Crystal & Space group & Case & Functional & Near-Fermi-level density of states (DOS, window half-width ≈ 0.4 eV) [states/eV per atom] \\
\hline
Ti4N3 & Cmmm & neutral Ti vacancy (4-fold site), 28-atom cell & r2SCAN meta-GGA & 0.405 \\